First-principles data

Within PBEsol ΔSCF on r2SCAN geometries, the N interstitial in β-Ga₂O₃ (C2/m) (charge -1, on the O site with 3 Ga at 1.84 to 1.94 Å, atom: Ga with 5 O at 1.95 to 2.10 Å and 1 N at 1.99 Å, 2.0 Å from the defect) (remark: such values missed their lab check, which had only other elements) is found to have a core-level Ga 2p binding-energy shift (relative to the same site in the perfect crystal) of -0.48 eV and a core-level Ga 2p binding-energy shift (relative to the mean over Ga's sites in the perfect crystal) of -0.55 eV.
Within r2SCAN ΔSCF, a Ga atom (neighbours O at 1.80, 1.81, 1.87 and 1.88 Å; nearest metal Zn at 2.91 Å; 2.34 Å from the defect) at interstitial H (charge +1; as a hydroxyl; nearest metals Ga at 2.3 Å, Ga at 2.7 Å, Zn at 2.7 Å, In at 2.8 Å and Zn at 3.0 Å) in amorphous InGaZnO₄ generated with a cooling rate of 270 K/ps (remark: not checked against measurements; a learned potential made the glass; without the cell's charged background, about 0.2 eV higher per unit of positive charge) is found to have a core-level Ga 2p binding-energy shift (relative to its element's mean in the defect-free film) of 0.42 eV.